First-principles data

When the band of the bend of OH bonded to Si (2 modes per cell) at the reacting site after the step O-H* + Si(nPr)Cl3 → O-SiCl3* + C3H8 on α-cristobalite SiO2(101) with 4.9 single silanols per nm² (1.6 nm² cell) is calculated with DFT-PBEsol (remark: not checked against measurements; the product may have lower forms; less sure, as it couples to atoms that were held; rough, from few k-points), the in-plane IR intensity per cell (x + y) is 98 km/mol. We ran rev-vdW-DF2 on the band of the Ge-H stretch of GeH bonded to Ge and two Si (2 modes per cell) at the reacting site before the step BH3(g) + H* → BH2* + H2(g) (at a surface Ge atom next to Ge) on H-covered Si(001)-2×1 (2.4 nm² cell) (remark: not checked against measurements) and found that its infrared intensity per cell for polarization perpendicular to the surface is 51 km/mol.